{"formula": "Li3Ga2", "sg": "R-3m", "case": "(0001) surface, t_film = 13.8 Å", "xc": "MS2", "near-Fermi-level density of states (DOS, window half-width ≈ 0.2 eV) [states/eV per atom]": 0.380}
{"formula": "TaMoN2", "sg": "P3m1", "case": "(11-20) surface, t_film = 9.2 Å", "xc": "GGA-PBE", "near-Fermi-level density of states (DOS, window half-width ≈ 0.2 eV) [states/eV per atom]": 0.373}
{"formula": "Hf6W6BiSb3", "sg": "R3", "xc": "GGA-PBE", "E_f [eV/atom]": 0.14}
{"formula": "YBi2SbS6", "sg": "Cm", "xc": "PBE+D3(BJ)", "E_f [eV/atom]": -0.88}
{"formula": "InGaAl2N4", "sg": "Cm", "case": "(010) surface, t_film = 8.1 Å", "xc": "PBE0@PBE", "calculated bandgap [eV]": 3.22}
{"formula": "In2GaAlAs3P", "sg": "Pmm2", "xc": "GGA-PBE", "density [g/cm3]": 4.706, "⟨dNN⟩ [angstrom]": 2.502, "a [angstrom]": 4.161, "b [angstrom]": 8.349, "unit-cell edge length c [angstrom]": 5.912, "mean nearest-neighbour (NN) distance of arsenic for a coordination number of 4 [angstrom]": 2.573}
{"formula": "LiFe6Ge4", "sg": "R-3m", "case": "(0001) surface, t_film = 12.8 Å", "xc": "GGA-PBEsol", "remark": "doubtful", "net magnetic moment μ [μ_B/atom]": 0.96}
{"formula": "SiO2", "sg": "Ima2", "case": "neutral oxygen vacancy (V_{O}) (site 1 of 3), in the oxygen-rich limit, using a cell of 36 atoms", "xc": "SevenNet-l3i5 (machine-learned potential)", "E_f [eV]": 5.31}
{"formula": "IrNiSi2", "sg": "Pmn2_1", "case": "(100) surface, t_film = 3.5 Å", "xc": "GGA-PBE", "vacuum work function [eV]": 4.55}
{"formula": "ThNi2P2", "sg": "P4/nmm", "case": "(100) surface, t_film = 6.1 Å", "xc": "r2SCAN meta-GGA", "⟨dNN⟩ [angstrom]": 2.379, "geometric slab thickness excluding atomic radii [angstrom]": 4.561, "minimum distance between any two atoms [angstrom]": 2.180}
{"formula": "CdZnSeTe", "sg": "R3m", "case": "neutral tellurium antisite on the selenium site (Te_{Se}), simulation box of 28 atoms", "xc": "GGA-PBE", "average outward relaxation of the first-neighbor shell around the defect [angstrom]": 0.133, "largest displacement magnitude among host-lattice atoms [angstrom]": 0.141}
{"formula": "ordered Hf0.5Zr0.5N", "sg": "P-3m1", "case": "vanadium at the hafnium position, 1 out of 8", "xc": "GGA-PBEsol", "near-Fermi-level density of states (DOS, window half-width ≈ 0.4 eV) [states/eV per atom]": 0.300}